Computed values

## tetragonal BaRuZnGa2 [P4/mmm, tetragonal]
r2SCAN results
states at the Fermi level per eV per atom of its element (Ba 5d): 0.58
states at the Fermi level per eV per atom of its element (Ru 4d): 0.23
states at the Fermi level per eV per atom of its element (Zn 3d): 0.008
states at the Fermi level per eV per atom of its element (Ga 4s): 0.007
states at the Fermi level per eV per atom of its element (Ga 4p): 0.19